Computed values

We ran r²SCAN with half a core hole on the mean spectrum of 8 random O atoms in a-InGaZnO₄ (cooling rate 270 K/ps) (defect-free, quenched sample 3, 1 eV broadening, energy scale calibrated to ZnO's measured peak) (remark: such values missed their lab check; a learned potential made the glass) and found that its onset energy of the oxygen K-edge NEXAFS spectrum at the 0.25 Mb level is 531.70 eV, its center of gravity of the O K-edge absorption from 528 to 548 eV is 538.71 eV and its E_peak of the O K-edge absorption (single peak) is 536.0 eV.